Computed values

hydrogen interstitial (H_i) in a-In-Ga-Zn-O with In:Ga:Zn = 10:1:1, hydroxyl form, q = +1, O bound to Zn/In at 1.93/2.08 Å, next-closest O to H 1.51 Å away by r2SCAN (remark: a learned potential made the glass; this method's wavenumbers just missed their lab check) → harmonic O-H stretching frequency 3004 cm-1, oxygen–hydrogen bond length 0.997 Å, Bader atomic charge of H 0.64 e
Hf0.5Zr0.5O2:Ge (polar orthorhombic, Pca2_1) with Ge on 3.12% of cation sites and 1.56% of O sites vacant, the vacancies uncompensated, fully relaxed, one Zr16Hf15GeO63 special quasirandom structure (SQS), single-domain, x_1 along the long axis and x_3 along P, with P referenced to fluorite by PBEsol (remark: not checked against measurements) → piezoelectric tensor component e33 -1.52 C/m², piezoelectric tensor component e31 -1.53 C/m², piezoelectric tensor component e32 -1.63 C/m², piezoelectric tensor component e15 -0.41 C/m², piezoelectric tensor component e24 0.70 C/m²
Co(Me-amd)2 adsorbed on Co/Si-terminated CoSi(100) precovered with 6.4 Cl per nm², 1.56 nm² cell, Me-amd: N,N'-dimethylacetamidinate by rev-vdW-DF2 → shortest Co–Si bond length between adsorbate and surface 2.27 Å, minimum Co(ads)-Co(surf) bond distance 2.43 Å, shortest N–Co bond length between adsorbate and surface 1.94 Å, shortest N–Si bond length between adsorbate and surface 1.87 Å, maximum Co–N bond distance in the adsorbate 2.10 Å, maximum C–N bond distance in the adsorbate 1.48 Å
antiferroelectric lead zirconate, silver-for-lead substitution, Wyckoff letter h, multiplicity 4, 8-fold coordinated by O, mean bond length 2.73 Å by HSE06 (remark: less sure for a partly filled d or f shell; the host's gap is unsure) → (+1/-1) level relative to the valence band maximum 0.55 eV, (+1/-1) level's depth below the conduction band minimum 3.34 eV
BCl3 adsorbed on bare monoclinic HfO2(-111), coverage 0.76 per nm², intact by ωB97M-V//r²SCAN+rVV10 (remark: not checked against measurements) → ΔE_ads (negative means binding) -3.07 eV
gas-phase dissociative electron attachment e⁻ + W(CO)5(CNMe) → W(CO)5 + CNMe⁻ (as loosely held pieces), CNMe: methyl isocyanide by B2GP-PLYP-D3(BJ)//ωB97X-D3(BJ) (remark: not checked against measurements) → thermochemical threshold Eth(0 K) 2.50 eV
one Zn atom on free-standing monolayer 1H-WSe2 with one W vacancy, where it lands from above by r²SCAN+rVV10 (remark: this method missed its lab check) → height above the mid-plane of the sheet 0.01 Å
wurtzite aluminum nitride (P63mc, no. 186), nickel-for-aluminum substitution, neutral charge state, spin moment 3 μB, orientationally averaged by HSE06 (partly with r²SCAN force constants) + T-matrix and Boltzmann transport (remark: the same calculation in r2SCAN missed its lab check; leaves out scattering by the defect's spin or reorientation) → defect concentration for a 10% reduction in lattice thermal conductivity at 300 K 7.9e+18 cm⁻³, defect concentration for a 50% reduction in lattice thermal conductivity at 300 K 1.4e+20 cm⁻³